With r2SCAN, we obtain for titanium solute at the Σ11[1-10](113) symmetrical tilt grain boundary in face-centered cubic rhodium (most stable site, solute coverage of 1 atom per 0.84 nm²) a minimum Ti-Rh distance from the solute of 2.46 Å, an atoms-in-molecules (AIM) charge of the Ti solute atom of 1.54 e and a titanium solute atomic volume from Voronoi analysis of 13.9 Å3.